Calculated properties

formula & symmetry & case & theory & remark & result \\
\hline
Ga-adatom-stabilized clean GaN(0001)-(2×2) surface & - & reaction SiH4(g) → SiH3* + H* (dissociative adsorption; SiH3 goes to the Ga adatom and H to the Ga rest atom) at an adatom and the nearest rest atom (bare Ga and bare Ga), 1.05 nm² supercell & r2SCAN+rVV10 & this method missed its lab check on barriers; other bonds change too; the product isn't quite the equation's & reverse barrier height E$_b$,rev 1.13 eV \\
monoclinic HfO2 & P21/c & interstitial H next to interstitial N, charge -1, spin 1/2, about C1 symmetry, nucleus: O with 4 Hf at 2.10 to 2.28 Å and 1 H at 2.20 Å, 2.58 Å from the atom with the most spin & r2SCAN on HSE06 geometries & this charge is never the stable one & ¹⁷O quadrupole coupling constant -1.06 MHz; net spin within the atom's Voronoi cell 0.018 electrons \\